DFT results

r2SCAN meta-GGA run on CrPd2Au (P4/mmm) finished: second-order elastic constant C13 = 137.1 GPa, second-order elastic constant C33 = 206.8 GPa, second-order elastic constant C44 = 84.09 GPa, largest atomic spin magnetic moment = 3.641 Bohr magnetons, Voigt-Reuss-Hill Poisson ratio ν_VRH = 0.331, speed of sound (longitudinal, polycrystalline) = 4.359 km/s